## AuCu (space group Pm-3m), +1.2% biaxial strain in the (001) plane
r2SCAN+D3(BJ) results
DOS near E_F (about ±0.2 eV): 0.291 states/eV per atom
⟨v_F⟩: 11.16 10⁵ m/s

## B2 NiTi
DFT-LDA results
DOS near E_F (about ±0.2 eV): 1.406 states/eV per atom
⟨v_F⟩: 3.387 10⁵ m/s